Relaxed structures from a DFT study of interstitial H near the interface of amorphous La2O3 on amorphous SiO2

They can include metastable forms and reference structures, such as a clean host or a free molecule. Learned potentials proposed many of the starting structures, and made any amorphous part.

A periodic cell (HLa36O124Si35, charge -1), relaxed in r2SCAN:
196
Lattice="11 0 0 0 11 0 0 0 26.0342" pbc="T T T"
Si 1.298 3.928 0.09
La 4.884 10.466 0.094
O 5.621 8.117 0.263
O 0.865 8.236 0.295
La 1.297 0.88 0.448
O 7.357 10.846 0.565
O 9.914 0.478 0.813
La 8.665 3.031 0.826
O 0.045 3.298 0.896
O 2.665 3.39 0.86
La 10.265 6.505 0.956
O 2.977 10.419 1.085
La 2.756 7.139 1.366
O 5.938 3.351 1.573
O 8.724 5.004 2.226
O 5.347 10.643 2.468
O 0.852 6.178 2.623
O 9.543 8.371 2.578
La 7.261 9.107 2.571
O 1.211 0.941 2.832
La 6.375 5.445 2.78
O 8.461 2.042 2.883
O 4.057 5.866 2.892
La 10.048 0.123 3.274
La 2.685 4.015 3.349
La 6.202 1.695 3.445
O 2.61 8.335 3.369
La 3.057 10.615 3.488
O 6.373 7.569 4.007
O 3.706 2.178 4.276
La 9.476 4.049 4.326
La 0.224 7.674 4.258
O 6.799 4.096 4.496
O 8.05 10.194 4.487
O 0.92 3.859 4.874
O 0.554 10.038 4.933
O 10.139 1.763 4.978
La 4.032 7.383 5.035
O 9.588 6.075 5.55
La 1.281 1.658 5.606
O 3.666 5.066 5.566
O 6.348 1.507 5.709
O 3.461 10.005 5.859
La 7.642 8.336 6.111
O 1.759 7.44 6.155
La 5.334 3.566 6.304
La 8.483 0.974 6.41
La 1.637 5.159 6.862
O 5.502 7.986 6.918
La 1.515 9.605 7.072
O 8.823 3.102 7.515
O 1.681 2.748 7.569
O 7.537 10.234 7.581
La 5.082 10.433 7.65
O 10.716 0.315 7.687
La 8.877 5.601 7.934
O 8.984 7.898 8.007
O 6.399 4.888 8.06
O 5.22 1.948 8.283
O 0.029 5.126 8.605
O 2.918 10.739 8.624
O 3.016 5.477 8.742
La 10.677 2.665 9.016
La 4.981 6.679 9.066
La 9.487 9.863 9.194
La 7.115 2.902 9.318
La 3.187 2.245 9.377
O 5.126 9.076 9.713
O 8.974 1.324 10.008
O 8.635 4.495 10.185
O 0.412 8.901 10.447
La 1.409 5.8 10.476
O 1.356 3.434 10.553
La 2.808 9.73 10.839
O 6.303 6.572 11.119
O 3.322 7.165 11.088
O 2.657 1.006 11.196
O 4.248 3.63 11.364
O 8.594 9.785 11.397
O 6.585 2.236 11.577
La 6.44 8.838 11.637
La 8.179 5.338 12.189
La 8.631 1.116 12.254
Si 5.425 3.068 12.341
O 4.865 10.447 12.398
O 10.703 6.341 12.482
La 1.996 2.627 12.62
La 10.423 8.739 12.65
H 0.148 4.092 12.757
La 4.355 6.057 12.801
O 0.046 1.369 13.007
O 6.034 4.362 13.097
O 2.103 5.125 13.1
O 1.656 9.646 13.073
O 8.795 3.297 13.348
O 4.655 2.018 13.375
O 8.27 7.645 13.384
Si 0.515 5.397 13.601
Si 4.785 0.405 13.669
O 5.754 7.72 13.871
O 9.549 10.66 14.1
O 3.442 0.112 14.531
Si 10.667 0.757 14.472
Si 2.134 10.143 14.518
O 6.175 0.233 14.551
Si 7.196 7.729 14.598
O 0.978 6.753 14.697
Si 9.467 3.491 14.8
O 10.569 4.7 14.833
O 0.964 0.071 15.211
O 10.097 2.063 15.321
O 3.538 6.289 15.364
O 2.521 8.816 15.379
O 7.383 9.07 15.518
O 7.455 6.477 15.619
Si 2.174 7.255 15.621
O 8.238 3.943 15.801
Si 6.737 10.492 15.886
O 5.632 4.711 16.169
Si 7.232 5.072 16.362
Si 4.217 5.372 16.56
O 7.815 0.435 16.657
O 3.096 4.253 16.927
O 5.481 10.287 16.897
O 2.031 7.2 17.261
O 0.92 2.89 17.734
O 4.444 6.367 17.821
Si 8.238 1.16 18.029
O 7.547 5.17 17.972
O 9.844 1.343 18.158
O 7.512 2.592 18.237
Si 2.342 3.523 18.155
Si 3.27 7.395 18.301
O 3.847 8.888 18.382
Si 5.125 9.862 18.403
O 3.343 2.347 18.626
Si 10.708 2.57 18.765
O 9.717 3.848 18.925
Si 8.093 3.959 18.897
O 6.428 9.128 19.086
O 4.742 0.184 19.267
O 7.774 0.321 19.319
O 1.945 4.544 19.361
Si 3.703 1.291 19.789
O 2.819 6.966 19.776
Si 7.522 9.905 20.005
O 0.331 2.206 20.229
O 8.974 9.208 20.241
O 2.367 0.536 20.305
O 7.583 4.106 20.428
Si 2.488 5.562 20.49
O 4.357 2.175 20.991
Si 1.036 1.029 21.101
O 3.827 4.851 21.054
O 0.282 8.241 21.179
O 10.96 10.835 21.175
Si 10.191 9.427 21.316
O 6.78 10.164 21.412
O 1.467 5.966 21.696
Si 4.347 3.55 21.842
Si 7.402 3.852 22.005
Si 1.301 7.515 22.215
O 2.823 8.136 22.211
O 5.822 3.869 22.383
O 1.558 1.568 22.539
O 7.975 2.407 22.499
O 8.083 5.039 22.845
O 9.488 9.408 22.76
Si 6.248 10.143 22.902
O 4.693 9.743 23.091
O 3.425 3.367 23.163
Si 3.821 8.412 23.437
O 6.321 0.609 23.581
O 0.776 7.787 23.717
Si 2.395 2.228 23.768
O 4.872 7.242 23.79
O 7.111 9.093 23.777
Si 7.513 1.693 23.895
Si 8.69 8.737 23.966
O 8.903 7.16 24.055
Si 8.238 5.697 24.315
O 8.755 0.871 24.552
O 1.315 3.034 24.691
O 0.91 10.37 24.698
O 3.319 1.373 24.785
O 2.979 8.688 24.806
Si 1.273 8.852 24.91
O 6.951 2.739 24.957
O 6.781 5.958 25.024
Si 5.442 6.857 25.291
O 9.148 4.929 25.351
O 9.151 9.346 25.386
La 4.79 3.539 25.698
Si 8.793 10.87 25.877
O 1.294 5.507 25.963
O 4.423 5.813 25.971

A periodic cell (HLa36O124Si35, charge +1), relaxed in r2SCAN:
196
Lattice="11 0 0 0 11 0 0 0 26.0342" pbc="T T T"
O 4.518 5.791 0.01
La 4.911 10.461 0.019
Si 1.347 3.884 0.064
O 5.711 8.103 0.273
O 0.909 8.2 0.314
La 1.333 0.841 0.448
O 7.402 10.827 0.559
O 9.957 0.451 0.811
La 8.708 2.975 0.784
O 2.724 3.346 0.818
O 0.107 3.285 0.922
La 10.318 6.437 0.88
O 3.022 10.396 1.06
La 2.792 7.097 1.355
O 6.024 3.299 1.564
O 8.778 4.976 2.187
O 5.386 10.62 2.428
La 7.244 9.034 2.475
O 0.899 6.125 2.573
O 9.517 8.353 2.605
La 6.452 5.37 2.767
O 1.275 0.865 2.908
O 8.545 2.027 2.893
O 4.106 5.812 2.924
La 10.052 0.036 3.274
La 2.736 3.934 3.257
La 6.278 1.623 3.431
O 2.653 8.31 3.395
La 3.165 10.59 3.428
O 6.383 7.529 4.033
O 3.878 2.204 4.175
La 9.652 3.923 4.201
La 0.198 7.591 4.22
O 7.907 10.274 4.412
O 6.86 4.049 4.521
O 1.019 3.739 4.799
O 10.202 1.686 5.029
La 3.999 7.21 4.971
O 0.279 9.861 4.967
La 1.4 1.565 5.575
O 3.589 5.002 5.614
O 9.992 5.789 5.634
O 6.25 1.438 5.796
O 3.069 10.6 5.93
La 7.416 8.486 6.078
La 5.294 3.525 6.22
O 1.793 7.396 6.155
La 8.434 0.948 6.335
La 1.453 5.128 6.758
O 5.265 8.168 6.883
La 1.318 9.516 7.06
O 1.606 2.73 7.625
O 8.743 3.028 7.558
O 7.396 10.304 7.628
La 4.864 10.579 7.648
O 10.543 0.244 7.826
La 8.83 5.573 7.806
O 8.837 7.888 7.845
O 6.271 4.939 8.049
O 4.973 2.046 8.363
O 10.943 5.155 8.591
O 2.775 10.191 8.684
La 10.58 2.519 8.924
O 2.896 5.334 8.905
La 4.847 6.762 9.024
La 9.251 9.799 9.162
La 7.038 2.939 9.268
La 3.158 2.893 9.409
O 5.133 9.123 9.794
O 8.872 1.345 10.062
O 8.51 4.57 10.132
La 1.117 6.189 10.384
O 0.148 8.48 10.492
O 0.816 3.603 10.915
La 2.878 9.825 10.872
O 2.578 1.278 11.013
O 6.088 6.573 11.102
O 3.144 7.296 11.108
H 0.018 3.765 11.441
O 8.516 9.807 11.43
O 6.538 2.44 11.586
O 4.126 3.777 11.57
La 6.371 8.848 11.668
La 8.008 5.351 12.133
La 8.538 1.147 12.254
Si 5.39 3.19 12.431
O 4.859 10.559 12.405
O 10.691 6.201 12.612
La 10.291 8.728 12.667
La 2.114 2.486 12.784
La 4.222 6.112 12.77
O 0.048 1.479 13.054
O 1.554 9.712 13.063
O 8.895 3.379 13.227
O 5.982 4.472 13.205
O 1.959 4.978 13.224
O 4.666 2.083 13.431
O 8.194 7.594 13.355
Si 4.779 0.466 13.712
Si 0.591 5.595 13.827
O 5.684 7.72 13.862
O 9.539 10.675 14.02
O 3.339 0.231 14.445
Si 10.617 0.781 14.467
Si 2.067 10.197 14.502
O 6.135 0.29 14.608
Si 7.129 7.732 14.587
Si 9.469 3.491 14.729
O 10.761 4.501 14.712
O 0.98 6.853 14.849
O 0.905 0.102 15.229
O 9.942 2.035 15.308
O 2.558 8.895 15.347
O 3.536 6.341 15.4
O 7.372 9.112 15.417
O 8.271 4.073 15.672
O 7.402 6.551 15.668
Si 2.247 7.36 15.721
Si 6.724 10.492 15.91
O 5.64 4.726 16.184
Si 7.236 5.111 16.359
Si 4.232 5.392 16.589
O 7.823 0.381 16.697
O 3.1 4.283 16.932
O 5.458 10.234 16.886
O 2.082 7.319 17.332
O 0.963 2.872 17.728
O 4.468 6.388 17.844
O 7.605 5.154 17.95
Si 8.283 1.143 18.044
O 9.891 1.32 18.134
O 7.565 2.589 18.176
Si 2.373 3.523 18.169
Si 3.325 7.416 18.391
Si 5.182 9.872 18.432
O 3.909 8.898 18.5
O 3.403 2.37 18.629
Si 10.752 2.542 18.762
O 9.759 3.823 18.916
Si 8.137 3.938 18.882
O 6.519 9.155 19.048
O 4.825 0.22 19.254
O 7.839 0.353 19.371
O 1.96 4.538 19.371
Si 3.757 1.298 19.785
O 2.853 6.937 19.832
Si 7.593 9.909 20.012
O 0.375 2.175 20.222
O 9.039 9.206 20.237
O 2.421 0.523 20.268
O 7.607 4.066 20.406
Si 2.505 5.526 20.526
O 4.393 2.155 21.011
Si 1.097 0.999 21.086
O 3.844 4.815 21.078
O 0.336 8.209 21.19
O 0.028 10.803 21.183
Si 10.251 9.401 21.32
O 6.813 10.109 21.408
O 1.485 5.925 21.731
Si 4.386 3.526 21.866
Si 7.44 3.823 21.988
Si 1.337 7.479 22.238
O 2.866 8.083 22.243
O 5.865 3.853 22.39
O 1.633 1.533 22.521
O 8.01 2.375 22.481
O 8.128 5.015 22.82
O 9.541 9.368 22.762
Si 6.301 10.083 22.904
O 4.747 9.688 23.128
O 3.482 3.334 23.201
Si 3.867 8.355 23.462
O 6.379 0.551 23.582
O 0.811 7.762 23.74
Si 2.445 2.178 23.769
O 4.913 7.185 23.828
O 7.166 9.029 23.771
Si 7.563 1.652 23.874
Si 8.748 8.692 23.966
O 8.973 7.115 24.088
Si 8.292 5.649 24.297
O 8.81 0.849 24.548
O 1.34 2.957 24.691
O 0.959 10.34 24.721
O 3.367 1.317 24.787
O 3.025 8.645 24.832
O 6.995 2.696 24.94
Si 1.319 8.82 24.926
O 6.845 5.911 25.032
O 9.206 4.853 25.316
Si 5.519 6.827 25.319
O 9.197 9.314 25.388
La 4.864 3.52 25.671
O 1.355 5.462 25.92
Si 8.84 10.84 25.866

A periodic cell (HLa36O124Si35, charge -1), relaxed in r2SCAN:
196
Lattice="11 0 0 0 11 0 0 0 26.0342" pbc="T T T"
Si 1.333 3.887 0.051
La 4.841 10.443 0.084
O 5.678 8.086 0.26
O 0.906 8.191 0.337
La 1.273 0.86 0.488
O 7.353 10.82 0.565
O 9.915 0.423 0.828
La 8.682 2.987 0.81
O 2.693 3.332 0.819
O 0.084 3.278 0.88
La 10.289 6.428 0.936
O 2.947 10.436 1.092
La 2.781 7.033 1.391
O 6.062 3.25 1.518
O 8.745 4.949 2.215
O 5.322 10.55 2.42
La 7.195 8.97 2.455
O 0.893 6.106 2.582
O 9.459 8.249 2.558
La 6.4 5.317 2.753
O 1.21 0.905 2.917
O 8.527 2.018 2.861
O 4.049 5.7 2.901
La 9.976 0.025 3.318
La 2.627 3.811 3.323
La 6.265 1.536 3.423
O 2.72 8.288 3.385
La 3.073 10.617 3.494
O 3.95 2.134 4.022
O 6.335 7.461 3.987
La 0.135 7.541 4.237
La 9.483 3.865 4.34
O 7.838 10.229 4.346
O 6.842 4.016 4.502
O 0.89 3.636 4.866
O 0.282 9.809 4.91
La 3.978 7.128 4.957
O 10.001 1.597 5.069
O 3.522 4.881 5.551
O 9.931 5.826 5.606
O 6.21 1.401 5.751
La 1.165 1.465 5.784
La 7.402 8.482 6.04
O 2.956 10.651 5.988
O 1.78 7.321 6.069
La 5.281 3.505 6.21
La 8.32 1.01 6.53
La 1.415 5.079 6.76
O 5.219 8.168 6.839
La 1.287 9.382 7.075
O 8.599 3.221 7.373
O 7.303 10.201 7.555
O 10.689 0.307 7.705
O 1.643 2.755 7.66
O 9.003 7.989 7.705
La 4.837 10.543 7.673
La 8.809 5.652 7.81
O 6.184 5.046 8.009
O 4.969 2.042 8.286
O 10.912 5.21 8.584
O 2.804 9.799 8.665
La 10.504 2.605 8.893
O 2.879 5.421 8.851
La 4.815 6.846 9.044
La 9.31 9.848 9.111
La 6.949 3.027 9.249
La 3.161 2.969 9.404
O 8.549 1.274 9.547
O 5.211 9.194 9.819
O 8.525 4.591 10.09
La 1.128 6.176 10.399
O 0.141 8.47 10.475
O 1.116 3.665 10.807
La 2.873 9.837 10.899
O 2.766 1.245 10.954
H 0.286 3.128 11.11
O 6.141 6.638 11.126
O 3.18 7.298 11.123
O 8.602 9.865 11.351
O 4.291 3.823 11.534
O 6.705 2.533 11.595
La 6.444 8.943 11.681
La 8.87 1.314 11.959
La 8.097 5.344 12.115
Si 5.522 3.219 12.438
O 4.811 10.489 12.497
O 10.733 6.23 12.641
La 10.31 8.787 12.628
La 2.238 2.541 12.718
La 4.307 6.14 12.755
O 1.555 9.738 13.085
O 0.279 1.627 13.278
O 8.931 3.389 13.279
O 6.064 4.499 13.259
O 2.013 5.002 13.277
O 4.751 2.087 13.382
O 8.241 7.612 13.365
Si 4.756 0.48 13.738
Si 0.628 5.609 13.85
O 5.725 7.745 13.888
O 9.581 10.819 13.893
O 3.269 0.345 14.44
Si 10.647 0.837 14.535
Si 2.048 10.237 14.524
Si 7.174 7.752 14.587
O 6.028 0.296 14.726
Si 9.505 3.506 14.77
O 10.778 4.549 14.765
O 1.022 6.881 14.871
O 0.84 0.003 15.329
O 2.626 8.937 15.338
O 9.949 2.063 15.409
O 3.583 6.383 15.432
O 7.428 9.146 15.402
O 8.305 4.106 15.715
O 7.433 6.593 15.706
Si 2.291 7.408 15.715
Si 6.719 10.479 15.932
O 5.667 4.761 16.229
Si 7.268 5.146 16.376
Si 4.256 5.429 16.613
O 7.817 0.38 16.714
O 5.502 10.134 16.949
O 3.119 4.319 16.961
O 2.104 7.376 17.331
O 0.986 2.862 17.733
O 4.472 6.411 17.889
Si 8.293 1.147 18.042
O 7.626 5.176 17.979
O 9.902 1.31 18.159
O 7.585 2.597 18.179
Si 2.389 3.53 18.171
Si 3.317 7.432 18.418
Si 5.198 9.848 18.494
O 3.426 2.377 18.621
O 3.905 8.905 18.602
Si 10.769 2.538 18.761
O 9.784 3.825 18.913
Si 8.161 3.945 18.883
O 6.514 9.135 19.154
O 4.85 0.232 19.265
O 7.841 0.355 19.368
O 1.955 4.514 19.395
Si 3.775 1.308 19.781
O 2.799 6.929 19.837
Si 7.599 9.937 20.057
O 0.384 2.171 20.226
O 2.438 0.531 20.258
O 9.039 9.22 20.273
O 7.638 4.051 20.411
Si 2.483 5.52 20.543
O 4.401 2.172 21.004
Si 1.115 0.998 21.084
O 3.834 4.829 21.094
O 0.307 8.192 21.223
O 0.058 10.792 21.18
Si 10.253 9.41 21.353
O 6.844 10.208 21.451
O 1.465 5.913 21.752
Si 4.39 3.536 21.871
Si 7.451 3.803 21.991
O 2.84 8.079 22.246
Si 1.317 7.467 22.268
O 5.872 3.874 22.368
O 1.648 1.526 22.516
O 7.983 2.336 22.471
O 8.159 4.979 22.821
O 9.543 9.418 22.792
Si 6.279 10.107 22.926
O 4.728 9.684 23.08
O 3.493 3.322 23.202
Si 3.846 8.367 23.461
O 6.331 0.561 23.633
Si 2.446 2.174 23.777
O 4.878 7.185 23.819
O 0.804 7.755 23.768
O 7.146 9.028 23.756
Si 7.538 1.649 23.889
O 8.967 7.124 24.003
Si 8.729 8.7 23.965
Si 8.299 5.662 24.282
O 8.774 0.827 24.557
O 1.336 2.973 24.665
O 0.923 10.336 24.736
O 3.354 1.311 24.794
O 3.014 8.677 24.831
O 6.996 2.737 24.914
O 6.848 5.947 24.986
Si 1.304 8.825 24.958
O 9.201 4.894 25.324
Si 5.502 6.816 25.302
O 9.146 9.295 25.404
La 4.84 3.474 25.708
O 1.347 5.463 25.909
Si 8.794 10.827 25.887
O 4.528 5.756 26.024

A periodic cell (HLa36O124Si35, net moment 1 μB), relaxed in r2SCAN:
196
Lattice="11 0 0 0 11 0 0 0 26.0342" pbc="T T T"
Si 1.298 3.977 0.083
La 4.872 10.522 0.083
O 5.637 8.171 0.27
O 0.851 8.281 0.296
La 1.286 0.93 0.438
O 7.351 10.892 0.565
O 9.902 0.534 0.822
La 8.655 3.068 0.842
O 0.042 3.357 0.895
O 2.663 3.448 0.865
La 10.255 6.536 0.937
O 2.96 10.463 1.079
La 2.747 7.198 1.337
O 5.939 3.405 1.566
O 8.709 5.032 2.249
O 9.508 8.385 2.524
O 5.326 10.711 2.461
O 0.857 6.211 2.607
La 7.252 9.157 2.556
O 1.197 1.007 2.826
La 6.341 5.502 2.761
O 8.41 2.071 2.921
O 4.024 5.917 2.916
La 10.044 0.18 3.266
La 2.592 4.132 3.332
O 2.574 8.396 3.331
La 6.145 1.77 3.414
La 3.029 10.649 3.465
O 6.344 7.616 3.999
La 0.204 7.74 4.215
O 3.598 2.301 4.344
La 9.403 4.117 4.357
O 6.739 4.133 4.487
O 8.071 10.176 4.503
O 0.861 3.992 4.918
O 0.538 10.084 4.89
O 10.142 1.831 4.973
La 3.988 7.44 5.018
La 1.306 1.747 5.541
O 3.631 5.153 5.63
O 9.399 6.18 5.592
O 6.261 1.51 5.69
O 3.456 10.026 5.836
O 1.706 7.459 6.057
La 7.592 8.288 6.084
La 8.421 0.987 6.306
La 5.261 3.603 6.279
La 1.62 5.227 6.901
O 5.45 7.991 6.93
La 1.49 9.649 7.054
O 8.749 3.084 7.519
O 1.607 2.74 7.575
O 7.468 10.291 7.557
La 5.029 10.49 7.591
O 10.576 0.27 7.741
La 8.832 5.613 7.963
O 6.353 4.924 8.072
O 8.764 7.888 8.137
O 5.141 1.993 8.27
O 10.994 5.064 8.633
O 2.893 10.803 8.626
O 3.066 5.129 8.854
La 10.611 2.614 8.974
La 4.903 6.666 9.03
La 9.233 9.937 9.139
La 7.053 2.916 9.277
La 3.142 2.367 9.357
H 0.661 8.382 9.761
O 5.093 9.104 9.758
O 8.864 1.323 10.038
O 8.567 4.506 10.2
La 1.429 5.663 10.473
O 0.276 8.925 10.501
O 1.204 3.344 10.685
La 2.927 9.765 10.785
O 6.205 6.548 11.133
O 3.268 7.127 11.136
O 2.754 1.022 11.218
O 4.145 3.704 11.498
O 8.563 9.802 11.465
O 6.523 2.314 11.568
La 6.414 8.81 11.637
La 8.081 5.335 12.166
La 8.545 1.137 12.253
Si 5.38 3.112 12.382
O 4.918 10.466 12.416
O 10.663 6.268 12.611
La 2.032 2.496 12.672
La 4.315 6.055 12.803
La 10.293 8.774 12.751
O 10.989 1.396 13.029
O 1.922 5.014 13.127
O 1.596 9.627 13.074
O 6.016 4.384 13.153
O 8.837 3.325 13.293
O 4.649 2.036 13.409
O 8.235 7.647 13.403
Si 4.793 0.425 13.682
Si 0.571 5.615 13.788
O 5.72 7.718 13.877
O 9.531 10.634 14.119
O 3.402 0.144 14.473
Si 10.629 0.753 14.483
Si 2.107 10.158 14.493
O 6.166 0.289 14.586
Si 7.152 7.756 14.616
O 10.759 4.496 14.661
Si 9.482 3.468 14.753
O 0.978 6.823 14.86
O 0.945 0.086 15.203
O 10.011 2.033 15.333
O 3.541 6.316 15.401
O 2.554 8.867 15.387
O 7.356 9.111 15.498
O 8.322 4.069 15.741
O 7.44 6.544 15.665
Si 2.247 7.331 15.724
Si 6.729 10.528 15.912
O 5.665 4.734 16.185
Si 7.262 5.119 16.373
Si 4.253 5.393 16.596
O 7.827 0.434 16.691
O 5.463 10.32 16.904
O 3.127 4.285 16.958
O 2.084 7.274 17.338
O 0.949 2.916 17.738
O 4.49 6.404 17.84
Si 8.267 1.186 18.047
O 7.597 5.195 17.971
O 9.875 1.361 18.16
O 7.552 2.632 18.201
Si 2.361 3.558 18.187
Si 3.337 7.429 18.375
O 3.896 8.922 18.446
Si 5.16 9.911 18.429
O 3.366 2.398 18.678
Si 10.74 2.586 18.775
O 9.75 3.866 18.934
Si 8.128 3.981 18.904
O 6.483 9.188 19.069
O 4.782 0.235 19.281
O 7.801 0.39 19.362
O 1.938 4.599 19.365
Si 3.731 1.321 19.824
O 2.883 6.982 19.834
Si 7.555 9.957 20.022
O 0.369 2.224 20.232
O 9.003 9.257 20.243
O 2.398 0.551 20.32
O 7.602 4.123 20.427
Si 2.497 5.578 20.522
O 4.386 2.181 21.038
Si 1.067 1.049 21.115
O 3.827 4.842 21.061
O 0.297 8.265 21.181
O 10.988 10.862 21.199
Si 10.213 9.457 21.329
O 6.785 10.181 21.418
O 1.476 5.993 21.72
Si 4.37 3.567 21.87
Si 7.422 3.891 22.01
Si 1.308 7.547 22.229
O 2.826 8.174 22.227
O 5.843 3.916 22.391
O 1.59 1.604 22.544
O 7.989 2.447 22.509
O 8.101 5.087 22.84
O 9.498 9.428 22.766
Si 6.259 10.17 22.912
O 4.702 9.776 23.11
O 3.455 3.398 23.196
Si 3.821 8.449 23.453
O 6.334 0.639 23.581
O 0.775 7.827 23.725
Si 2.411 2.26 23.782
O 4.863 7.273 23.811
O 7.12 9.116 23.783
Si 7.519 1.731 23.901
Si 8.7 8.769 23.979
O 8.921 7.193 24.094
Si 8.242 5.73 24.319
O 8.763 0.915 24.557
O 1.323 3.066 24.694
O 0.906 10.416 24.695
O 3.326 1.404 24.805
O 2.974 8.73 24.819
Si 1.265 8.898 24.912
O 6.947 2.771 24.965
O 6.783 5.995 25.02
Si 5.456 6.905 25.306
O 9.136 4.946 25.358
O 9.157 9.394 25.393
La 4.79 3.592 25.689
O 1.297 5.554 25.942
Si 8.789 10.915 25.88
O 4.451 5.864 26.016

A periodic cell (HLa36O124Si35, charge +1), relaxed in r2SCAN:
196
Lattice="11 0 0 0 11 0 0 0 26.0342" pbc="T T T"
O 4.488 5.879 0.05
Si 1.318 3.971 0.1
La 4.877 10.53 0.067
O 5.677 8.185 0.298
O 0.859 8.275 0.308
La 1.302 0.917 0.442
O 7.361 10.911 0.582
O 9.914 0.545 0.828
La 8.675 3.068 0.828
O 0.062 3.367 0.926
O 2.684 3.435 0.874
La 10.28 6.528 0.933
O 2.975 10.438 1.092
La 2.759 7.23 1.361
O 5.936 3.406 1.569
O 8.711 5.048 2.242
La 7.25 9.159 2.536
O 5.338 10.708 2.471
O 0.861 6.221 2.632
O 9.547 8.431 2.597
La 6.334 5.504 2.738
O 1.214 0.987 2.853
O 8.422 2.082 2.926
O 4.025 5.939 2.949
La 10.052 0.163 3.264
La 2.593 4.142 3.312
La 6.168 1.773 3.389
O 2.566 8.399 3.39
La 3.056 10.654 3.473
O 6.355 7.63 4.007
La 0.199 7.727 4.241
La 9.411 4.119 4.328
O 3.596 2.34 4.381
O 6.731 4.131 4.476
O 8.051 10.201 4.507
O 0.864 3.989 4.905
O 0.512 10.087 4.946
O 10.148 1.832 4.968
La 4.005 7.441 5.039
La 1.309 1.766 5.539
O 3.622 5.183 5.646
O 9.433 6.18 5.581
O 6.245 1.506 5.693
O 3.419 10.091 5.866
La 7.623 8.329 6.049
La 5.236 3.593 6.242
O 1.709 7.502 6.221
La 8.414 1.034 6.278
La 1.605 5.215 6.893
O 5.481 8.034 6.927
La 1.443 9.678 7.053
O 8.764 3.131 7.505
O 7.48 10.316 7.549
O 1.606 2.773 7.6
La 5.031 10.513 7.571
O 10.595 0.347 7.767
La 8.833 5.649 7.932
O 6.353 4.948 8.068
O 8.951 7.949 8.081
O 5.111 2.009 8.272
O 0.001 5.195 8.665
O 2.889 10.726 8.666
O 3.017 5.311 8.84
La 10.592 2.673 8.995
La 4.946 6.672 9.021
La 9.216 10.023 9.101
La 7.043 2.946 9.259
La 3.124 2.35 9.379
H 10.832 7.944 9.616
O 5.121 9.106 9.754
O 8.853 1.357 10.039
O 8.579 4.518 10.18
O 0.298 8.501 10.262
La 1.419 5.711 10.519
O 1.207 3.373 10.686
La 2.997 9.763 10.808
O 6.223 6.554 11.12
O 3.28 7.188 11.12
O 2.732 1.018 11.227
O 8.607 9.786 11.423
O 6.519 2.342 11.547
O 4.131 3.71 11.47
La 6.446 8.805 11.639
La 8.08 5.318 12.165
La 8.522 1.14 12.254
Si 5.364 3.123 12.362
O 4.949 10.486 12.379
O 10.637 6.242 12.634
La 2.01 2.508 12.683
La 10.271 8.732 12.711
La 4.315 6.074 12.805
O 10.975 1.381 13.001
O 1.559 9.599 13.003
O 5.992 4.398 13.138
O 1.923 5.033 13.108
O 8.826 3.312 13.286
O 4.64 2.041 13.387
O 8.228 7.659 13.391
Si 4.788 0.429 13.659
Si 0.566 5.594 13.801
O 5.722 7.721 13.862
O 9.519 10.601 14.066
O 3.369 0.126 14.391
Si 10.613 0.72 14.449
Si 2.086 10.125 14.429
O 6.14 0.285 14.587
O 10.788 4.431 14.642
Si 7.15 7.758 14.616
Si 9.48 3.44 14.748
O 0.964 6.79 14.879
O 0.928 0.039 15.154
O 9.987 1.988 15.306
O 2.557 8.833 15.302
O 3.541 6.297 15.392
O 7.343 9.116 15.491
O 7.447 6.535 15.644
O 8.334 4.066 15.732
Si 2.249 7.313 15.713
Si 6.712 10.531 15.918
O 5.672 4.732 16.18
Si 7.27 5.114 16.371
Si 4.258 5.384 16.598
O 7.812 0.441 16.687
O 5.453 10.316 16.911
O 3.132 4.277 16.961
O 2.095 7.298 17.324
O 0.951 2.912 17.735
O 4.491 6.406 17.832
Si 8.264 1.187 18.047
O 7.608 5.194 17.965
O 9.873 1.364 18.147
O 7.551 2.634 18.207
Si 2.364 3.549 18.191
Si 3.34 7.431 18.375
Si 5.164 9.911 18.443
O 3.9 8.922 18.461
O 3.368 2.389 18.683
Si 10.741 2.582 18.773
O 9.753 3.863 18.938
Si 8.132 3.982 18.909
O 6.491 9.187 19.075
O 4.79 0.235 19.295
O 7.811 0.385 19.363
O 1.94 4.59 19.367
Si 3.735 1.319 19.834
O 2.876 6.975 19.827
Si 7.563 9.954 20.029
O 0.372 2.216 20.229
O 2.405 0.548 20.336
O 9.01 9.255 20.261
O 7.604 4.134 20.431
Si 2.495 5.573 20.523
O 4.39 2.184 21.047
Si 1.07 1.05 21.121
O 3.825 4.843 21.07
O 0.314 8.271 21.195
O 10.99 10.865 21.215
Si 10.223 9.456 21.343
O 6.79 10.181 21.425
O 1.476 5.988 21.723
Si 4.373 3.57 21.876
Si 7.424 3.9 22.014
Si 1.321 7.54 22.237
O 2.847 8.149 22.246
O 5.845 3.923 22.402
O 7.989 2.455 22.515
O 1.588 1.612 22.552
O 9.516 9.421 22.785
O 8.1 5.094 22.852
Si 6.27 10.164 22.92
O 4.716 9.763 23.137
O 3.464 3.397 23.21
Si 3.837 8.432 23.473
O 6.343 0.634 23.595
O 0.789 7.818 23.737
Si 2.415 2.259 23.788
O 7.133 9.112 23.793
Si 7.524 1.734 23.902
O 4.88 7.262 23.852
Si 8.713 8.769 23.995
O 8.936 7.194 24.131
Si 8.257 5.728 24.332
O 8.771 0.926 24.567
O 1.331 3.064 24.713
O 0.919 10.409 24.714
O 3.328 1.397 24.813
O 2.986 8.721 24.838
Si 1.278 8.889 24.92
O 6.953 2.772 24.973
O 6.804 5.986 25.058
Si 5.485 6.91 25.344
O 9.163 4.937 25.36
O 9.159 9.4 25.413
La 4.803 3.608 25.671
Si 8.797 10.925 25.887
O 1.327 5.553 25.975
